Computed values

* AgH4WNO4 in I-4, No. 82: rev-vdW-DF2 median photon energy of the optical transitions 8.046 eV